* indium(II) selenide, 2D form, two layers, parallel, Se over a hollow: LDA ionization energy 5.70 eV
* Bi2SeTe2, 2D form, two layers, parallel, Te over Te: HSE06 ionization energy 5.48 eV
* SeTeW, 2D form: optB86b-vdW (remark: doubtful) ionization energy 4.75 eV
* ordered AlTe0.5Se0.5, 2D form, two layers, parallel, Se over Te: PBEsol+D3(BJ) (remark: doubtful) ionization energy 5.09 eV